Simulation summary

(2×1) Ge(100) with H on every dimer atom, one each, after 4.7 nm⁻² of the H is displaced by Cl, A = 1.28 nm² per surface cell by rev-vdW-DF2//r2SCAN+rVV10 (remark: r2SCAN+rVV10 missed its lab check on level shifts) → shift of the vacuum level from the unmodified surface (against the potential deep in the slab) 1.26 eV